Simulation summary

Formula; Case; Method; Remark; Core-level C 1s binding-energy shift (relative to C bonded to 3 H and C in gaseous Hf(MeCp)2Me(OMe)) [eV]; Initial-state part of the C 1s shift (relative to C bonded to 3 H and C in gaseous Hf(MeCp)2Me(OMe)) [eV]; Final-state (screening) part of the C 1s shift (relative to C bonded to 3 H and C in gaseous Hf(MeCp)2Me(OMe)) [eV]
α-cristobalite SiO2(101) with 4.9 Q³ silanols/nm²; "C atom (in C7H11HfO2; bonded to 3 H and C) of the adsorbed product of the step O-Hf(MeCp)2(OMe)* + H2O → O-Hf(MeCp)(OH)(OMe)* + MeCpH (earlier: Hf(MeCp)2Me(OMe) binds at O-H and loses Me as CH4), surface concentration Γ = 0.61 nm⁻²"; r²SCAN ΔSCF on r²SCAN+rVV10 geometries; "not checked against measurements; the product may have lower forms"; 0.20; 0.69; -0.49